First-principles data

C4H5BrIN3 in No. 2 / rVV10 / frequency of the lowest Γ-point optical mode (negative values denote imaginary frequencies) 40.02 1/cm
BaZn2O3 in No. 71 / rigid-ion Morse (force field) (remark: doubtful: it relaxed to a cell whose proportions differ from the given one's by over 8%) / frequency of the lowest Γ-point optical mode (negative values denote imaginary frequencies) 101.4 1/cm
RhGa2 in No. 123 / MACE-MPA-0 (machine-learned potential) / frequency of the lowest Γ-point optical mode (negative values denote imaginary frequencies) 78.42 1/cm
CaCu2Zn3O6 in No. 157 / PBEsol / frequency of the lowest Γ-point optical mode (negative values denote imaginary frequencies) 78.66 1/cm
ordered K0.5Rb2.5CuBr2 in No. 12 / PET-MAD-S 1.6 (machine-learned potential) / frequency of the lowest Γ-point optical mode (negative values denote imaginary frequencies) 39.75 1/cm
LaYNi4Ga2 in No. 187 / HSE06 / frequency of the lowest Γ-point optical mode (negative values denote imaginary frequencies) 57.31 1/cm
C6H4N2Se in No. 14 / rVV10 / frequency of the lowest Γ-point optical mode (negative values denote imaginary frequencies) 34.08 1/cm
epsilon-iron monosilicide in No. 198 / r²SCAN / frequency of the lowest Γ-point optical mode (negative values denote imaginary frequencies) 231.9 1/cm
Sc6GeTe3Se2 in No. 12 / MACE-MPA-0 (machine-learned potential) / frequency of the lowest Γ-point optical mode (negative values denote imaginary frequencies) 72.63 1/cm
PbAl2HfO6 in No. 38 / SevenNet-l3i5 (machine-learned potential) / frequency of the lowest Γ-point optical mode (negative values denote imaginary frequencies) 72.07 1/cm
Co2Nb3Ge4 in No. 12 / PBEsol / frequency of the lowest Γ-point optical mode (negative values denote imaginary frequencies) 64.13 1/cm
ZrPt7 in No. 139 / MACE-MPA-0 (machine-learned potential) / frequency of the lowest Γ-point optical mode (negative values denote imaginary frequencies) 73.00 1/cm
beta-brass (CuZn) in No. 221, +0.75% isotropic strain within the (111) plane / PBEsol / frequency of the lowest Γ-point optical mode (negative values denote imaginary frequencies) 202.5 1/cm
Mg6CuGa2 in No. 189 / SevenNet-l3i5 (machine-learned potential) / frequency of the lowest Γ-point optical mode (negative values denote imaginary frequencies) 61.19 1/cm
K2CdSiTe4 in I-42m / PET-MAD-S 1.6 (machine-learned potential) / frequency of the lowest Γ-point optical mode (negative values denote imaginary frequencies) 44.66 1/cm
Ba2SnTe3 in No. 164 / PET-OMat-S (machine-learned potential) / frequency of the lowest Γ-point optical mode (negative values denote imaginary frequencies) 32.30 1/cm
Ca2Cu3Ga in No. 166 / PBEsol / frequency of the lowest Γ-point optical mode (negative values denote imaginary frequencies) 108.3 1/cm
LiZrCoSi in No. 216 / r²SCAN / frequency of the lowest Γ-point optical mode (negative values denote imaginary frequencies) 224.4 1/cm
Co2NiCu in No. 11 / EAM (force field) / frequency of the lowest Γ-point optical mode (negative values denote imaginary frequencies) 92.35 1/cm
hexagonal zinc(II) sulfide, ε_biax = +3% in the (11-20) plane, all other strains zero / Stillinger-Weber (force field) / frequency of the lowest Γ-point optical mode (negative values denote imaginary frequencies) 94.82 1/cm
ordered Ga0.25Al0.75As in No. 215 / PBEsol / frequency of the lowest Γ-point optical mode (negative values denote imaginary frequencies) 80.91 1/cm / birefringence n∥ − n⊥ relative to the optic axis 0.000
MgPbSnS3 in P3m1 / MACE-MPA-0 (machine-learned potential) / frequency of the lowest Γ-point optical mode (negative values denote imaginary frequencies) 44.72 1/cm
CoPdSi2 in No. 99 / MACE-MPA-0 (machine-learned potential) / frequency of the lowest Γ-point optical mode (negative values denote imaginary frequencies) 125.6 1/cm
Mo3Cu in Pm-3n / EAM (force field) / frequency of the lowest Γ-point optical mode (negative values denote imaginary frequencies) 141.7 1/cm